DFT results

monoclinic Ba₅Ta₂O₁₀ in C2, compare: mixture | PBE | band-gap energy calculated with the Perdew–Burke–Ernzerhof functional 3.01 eV
tetragonal CaNi₄Ga₂ in P4₂/mnm, compare: mixture | PBE | band-gap energy calculated with the Perdew–Burke–Ernzerhof functional 0.00 eV